Calculated properties

HSE06 predicts that Pd$_{4}$Ba$_{2}$SbS$_{7}$ [No. 1] (middle pair) (remark: doubtful: it includes the strain energy of another functional's geometry) has an energy change ΔE on forming the pair from isolated defects of -0.784 eV.

LDA gives PdNb$_{2}$ [No. 140] a density of states within about 0.2 eV of the Fermi energy of 1.139 states/eV per atom.

r²SCAN predicts that PtRh$_{2}$V$_{3}$(110) surface [No. 123] (5.7 Å thick film) has an electron work function of 4.72 eV.

r2SCAN+rVV10 gives GaB$_{3}$N$_{3}$P(11-20) surface [No. 156] (4.3 Å thick film) an electron affinity of 4.46 eV.

HSE12 gives AuPd$_{5}$ [No. 12] a density of states within about 0.2 eV of the Fermi energy of 1.067 states/eV per atom.

PBEsol gives a (10-11)-oriented film of W$_{3}$Te$_{4}$ (thickness ~14 Å, Se replacing the outermost Te atoms) an electron work function of 4.87 eV.

PBEsol predicts that Rh$_{5}$W(010) surface [No. 38] (8.2 Å thick film) has an electron work function of 4.61 eV.

r²SCAN predicts that a (010)-oriented film of PtCs$_{4}$O$_{4}$ (film thickness ~13 Å, plane indexed on the ordered lattice, S replacing the outermost O atoms) has a VBM depth below vacuum of 3.70 eV.

r²SCAN predicts that MoTi$_{4}$N$_{4}$(101) surface [No. 87] (10.7 Å thick film) has an electron work function of 2.97 eV.

LDA predicts that the (100) surface of RbBaBr3 [Pmmn] (7.3 Å film) has a VBM depth below vacuum of 5.64 eV.

GAM gives ScCuB [Cmcm] (remark: doubtful: it includes the strain energy of another functional's geometry) a formation energy from the elements of -0.23 eV atom⁻¹.

r2SCAN+rVV10 gives ZnAgNiLa$_{2}$(001) surface [No. 11] (13.8 Å thick film) a surface energy σ of 0.92 J/m².